Simulation summary

Ga₄La₂Pt₃Rh [P4̄m2, tetragonal] | r2SCAN | average Bader volume of La: 21.1 Å³ | average Bader volume of Rh: 20.1 Å³ | average Bader volume of Pt: 24.6 Å³ | average Bader volume of Ga: 14.1 Å³
LiCuI2 [I-42d] | r2SCAN+rVV10 | electron effective mass m_n* (density of states): 0.28 mₑ | effective conduction band density of states (300 K): 3.7e+18 per cm³ | spacing of the two lowest CBs: 0.41 eV | effective mass of holes: 1.6 mₑ | hole density-of-states effective mass: 2.3 mₑ | valence band effective density of states N_v at room temperature: 9e+19 per cm³
OSU [P2₁3, cubic] | r2SCAN shifted to the HSE06 gap | direct absorption coefficient at 589 nm: 0.00 per μm | ideal solar conversion efficiency of a 0.5 micron thick PV cell without phonon-assisted absorption: 15.3 %
Br₆CoZn₂ [Ibam, orthorhombic] | r2SCAN+U+rVV10 | enthalpy of formation: -0.86 eV atom⁻¹
Zr3AgGa3 [C2/m] | r2SCAN | lightness in the CIE L*a*b* color space: 73 | redness (a*): 2 | colour coordinate b*: 4 | C*_ab: 4
Ga₂Mn₂V₃ [R3̄m, rhombohedral] | r2SCAN | 11 component of the elastic stiffness tensor in Voigt notation: 254 GPa | 12 component of the elastic stiffness tensor in Voigt notation: 53.6 GPa | 13 component of the elastic stiffness tensor in Voigt notation: 42.1 GPa | 33 component of the elastic stiffness tensor in Voigt notation: 265 GPa | 44 component of the elastic stiffness tensor in Voigt notation: 71.1 GPa | 14 component of the elastic stiffness tensor in Voigt notation: 34.3 GPa
Ag₂CsF₆Ga [R3̄, rhombohedral] | r2SCAN shifted to the HSE06 gap | ordinary refractive index at 589 nm: 1.57 | n (E ∥ c, λ = 589 nm): 1.56
C₁₂H₁₄CdN₄O₇S [Cc, monoclinic] | r2SCAN+rVV10 | ΔE_hull: 421 meV/atom | cohesive energy: 4.56 eV atom⁻¹ | ρ: 1.94 g cm⁻³
C₆CoN₆Pr [P6₃/mmc, hexagonal] | r2SCAN | hole eff. mass (ab plane): 12 mₑ | hole eff. mass (c direction): 2.6 mₑ
Ba₂S₃Zn [Pnma, orthorhombic] | r2SCAN+rVV10 | bulk modulus K: 49 GPa
BaPt5 [P6/mmm] | r2SCAN | partial DOS of Ba 5d states at E_F per eV and Ba atom: 0.081 | partial DOS of Pt 5d states at E_F per eV and Pt atom: 0.51
VNi14Zn [P4/mmm] | r2SCAN | mean atoms-in-molecules (AIM) charge on V: 1.13 e | mean atoms-in-molecules (AIM) charge on Ni: -0.11 e | mean atoms-in-molecules (AIM) charge on Zn: 0.36 e
B₂MgO₆Sr₂ [R3̄m, rhombohedral] | r2SCAN shifted to the HSE06 gap | optical absorption edge at 1 μm⁻¹ (direct transitions only): 7.26 eV | computed absorption onset relative to the band gap: 1.07 eV | optical absorption edge at 10 μm⁻¹ (direct transitions only): 7.81 eV | direct absorption coefficient at 589 nm: 0.00 per μm | ideal solar conversion efficiency of a 0.5 micron thick PV cell without phonon-assisted absorption: 0.0 %
ZrIr2 [Fd-3m] | r2SCAN | bulk modulus K: 266 GPa
NiAuAl4 [P4/mmm] | r2SCAN | Im ε_inter at ħω = 0.5 eV: 48 | Im ε_inter at ħω = 0.75 eV: 56 | Im ε_inter at ħω = 1 eV: 21 | Im ε_inter at ħω = 1.25 eV: 12 | Im ε_inter at ħω = 1.5 eV: 7.0 | Im ε_inter at ħω = 2 eV: 3.5
Ti2O(PO4)2 [P-1] | r2SCAN | 24 component of the elastic stiffness tensor in Voigt notation: 10.4 GPa | 25 component of the elastic stiffness tensor in Voigt notation: -5.4 GPa | 26 component of the elastic stiffness tensor in Voigt notation: -21.0 GPa | 34 component of the elastic stiffness tensor in Voigt notation: 9.4 GPa | 35 component of the elastic stiffness tensor in Voigt notation: -37.3 GPa | 36 component of the elastic stiffness tensor in Voigt notation: -8.6 GPa